DFT results

Crystal	Symmetry	System	Method	Remark	Result
AuInZr	No. 186	(112̄0)-oriented surface, slab thickness = 9.1 Å	TM	doubtful: it includes the strain energy of another functional's geometry	γ_surf 1.8 J m-2
Al₅MnRh₆	No. 65	(010)-oriented surface, slab thickness = 6.3 Å	hybrid DFT (HSE06)	doubtful	near-E_F spin polarization 18.50 %